an AlAs(110)/BiInO3(100) stack was studied in r2SCAN+rVV10 with HSE06 band edges, where its conduction offset (film less substrate) equals -0.39 eV. a BeO(10-10)/PbSe(100) stack was studied in r2SCAN+rVV10 with HSE06 band edges (remark: this method missed its lab check), where its conduction offset (film less substrate) equals 5.66 eV. Fd-3m Ge(110) on Fd-3m Si(110), fit 3 was studied in HSE06 hybrid DFT (remark: this method missed its lab check), where its conduction offset (film less substrate) equals 0.34 eV. As measured, the interface of Ge with Si (amorphous) has a conduction band offset of 0.5 eV (Si's edge is the higher, film, a-Si/a-Ge, from optical gaps and measured zero valence offset). Within r2SCAN+rVV10 with HSE06 band edges, a MgH2(100)/PbS(100) stack (remark: this method missed its lab check) is found to have a conduction offset (film less substrate) of 2.25 eV.